Simulation summary

wurtzite-stannite CdCu₂Se₄Si, (120) slab by r2SCAN+rVV10 -> surface energy σ 0.37 J m⁻²
L10 FeNi in P4/mmm by DFT (r2SCAN) -> rms electron velocity at the Fermi level 6.20 10⁵ m/s, a-axis plasma frequency 7.52 eV, b-axis plasma frequency 7.52 eV, plasma frequency ω_p along c 7.18 eV
BaO₂Sr in P4/mmm by DFT (r2SCAN) -> V/N 19.4 A^3/atom
As₂BaP in C2/m by DFT (r2SCAN) -> magnetization M 0.00 μB/atom